Computed values

r²SCAN+rVV10 gives Al3Si10P3(142) surface (space group No. 25) (remark: may be polar) a surface formation energy of 1.54 J m⁻².
r²SCAN+rVV10 gives BeGeAs2(213) surface (space group No. 122) (remark: may be polar) a surface formation energy of 1.21 J m⁻².
DFT-r2SCAN predicts that MoReSi2(101) surface (space group No. 99) has a surface formation energy of 2.58 J m⁻².
DFT-r2SCAN gives Ba2Si3O6(TeO3)2(111) surface (space group No. 198) a surface formation energy of 0.90 J m⁻².
DFT-r2SCAN predicts that NdCr(BO3)2(01-12) surface (space group No. 148) has a surface formation energy of 1.11 J m⁻².
DFT-r2SCAN predicts that GeSi2O6(012) surface (space group No. 19) (remark: may be polar) has a surface formation energy of 1.98 J m⁻².
DFT-r2SCAN gives LiGaSn2N4(114) surface (space group No. 121) (remark: may be polar) a surface formation energy of 2.00 J m⁻².
DFT-r2SCAN predicts that Zr3B4Se(0001) surface (space group No. 187) has a surface formation energy of 1.32 J m⁻².